Compound	Symmetry	System	experimental value	Functional	Remark	Result
LiHg3	P63/mmc	-	formation enthalpy = -113 kJ/mol	DFT-r2SCAN	-	E_f -0.2 eV/atom
Al3O3N	R-3m	interstitial Na	-	DFT-r2SCAN	may include the filling of a band	insertion voltage for a single Na atom -6.95 V